Calculated properties

## Ba₂Au₃Sb₃O₈ (R32), at p = 5 GPa
MACE-MPA-0 (machine-learned potential) results
volume: 16.1 Å³ per atom

## Au₂O₃Br (R-3m)
DFT (PBEsol) results
density: 8.789 g/cm³
mean distance to the nearest neighbour: 2.193 Å
lattice constant a: 6.700 Å
lattice constant c: 15.21 Å
mean distance from the Br site to its 6 nearest neighbours: 2.964 Å

## WAs (I4₁md)
DFT (PBEsol) results
density of states within about 0.2 eV of the Fermi level: 0.628 states/eV per atom
mean Fermi velocity: 4.104 10⁵ m/s
shear modulus (Hill average): 86.61 GPa
Young's modulus (Hill average): 229.9 GPa
elastic constant C11: 332.8 GPa
elastic constant C12: 199.4 GPa

## MgZn₂SeTe₂ (P3m1)
GW (G0W0 from PBE) results
computed smallest direct gap: 1.316 eV

## PtNiSi₂ (Pmn2₁), uniaxial strain ε = +3% along [010]
DFT (PBEsol) results
longest distance from Ni to its first shell of neighbours: 2.870 Å
mean transverse strain: -1.041 %

## BaPbSn₂O₆ (P4/mmm)
DFT (r2SCAN) results
volume: 13.8 Å³ per atom

## manganese monotelluride (Cmcm), uniaxial strain ε = -2% along [010]
DFT (PBEsol) results
longest distance from Mn to its first shell of neighbours: 2.917 Å
mean transverse strain: 0.972 %

## Co3NiAl4 (R3)
MEAM (force field) results
volume: 12.2 Å³ per atom

## Ta8CN7 (Pm)
PET-MAD-S 1.6 (machine-learned potential) results
shear modulus (Hill average): 69.05 GPa
Young's modulus (Hill average): 188.2 GPa
Poisson's ratio (Hill average): 0.363
longitudinal speed of sound in a polycrystal: 5.104 km/s
transverse speed of sound in a polycrystal: 2.366 km/s
elastic Debye temperature: 336.5 K

## cubic Laves phase ZrW₂, biaxially strained by -3.6% in the (001) plane
DFT (PBE) results
density: 14.07 g/cm³
mean distance to the nearest neighbour: 2.767 Å
shortest distance from W to its first shell of neighbours: 2.609 Å
longest distance from W to its first shell of neighbours: 2.713 Å
strain normal to the (001) plane: 3.900 %
experimental value: unstrained ZrW2 (Cu2Mg type, Fd-3m): density 14.31 g/cm³

## Ga₂AlN₂Sb (P3m1)
SevenNet-0 (machine-learned potential) results
remark: doubtful: the cell is unstable against strain in DFT
elastic constant C44: 5.54 GPa
Poisson's ratio (Hill average): 0.351

## lanthanum yttriate (P3m1)
RPBE results
formation energy: -3.26 eV per atom